Simulation summary

r2SCAN meta-GGA predicts that Cs2Ag2HfSe4 (space group C222, #21) has a lattice constant a of 6.336 Å, a lattice constant b of 14.49 Å and a lattice constant c of 6.317 Å.
r2SCAN meta-GGA gives TaCo5 (space group Cmmm, #65) a lattice constant a of 3.563 Å, a lattice constant b of 10.99 Å and a lattice constant c of 3.572 Å.